{"formula": "amorphous oxide with a metal composition of In:Ga:Zn = 1:3:6", "case": "Zn atom (bonded to 4 O; 4.00 Å from the defect) at an O vacancy (charge 0; the missing O was bonded to 1 In, 1 Ga and 2 Zn; nearest metals In at 1.6 Å, Ga at 1.9 Å, Zn at 2.1 Å, Zn at 2.1 Å and Zn at 3.5 Å)", "xc": "LAK on r2SCAN geometries", "remark": "such values missed their lab check; a learned potential made the glass", "⁶⁷Zn quadrupole coupling constant (C_Q) [MHz]": 27.2}
{"formula": "amorphous gallium zinc oxide with an atomic Ga:Zn ratio of 2:1", "case": "Zn atom (bonded to 5 O; to 4 O without the defect; 2.58 Å from the defect) at interstitial H (charge +1; as a hydroxyl; nearest metals Ga at 2.3 Å, Zn at 2.6 Å, Zn at 2.6 Å, Ga at 3.1 Å and Zn at 3.1 Å)", "xc": "r2SCAN meta-GGA", "remark": "such values missed their lab check; a learned potential made the glass", "⁶⁷Zn quadrupole coupling constant (C_Q) [MHz]": 19.8, "quadrupolar asymmetry parameter η_Q": 0.57}